PbZr2SnO8 (Cmm2) was studied in TPSS (remark: doubtful: it includes the strain energy of another functional's geometry), where its energy of mixing from PbSn3O8 and PbZr3O8 in the Cmmm structure equals 20.58 meV/atom.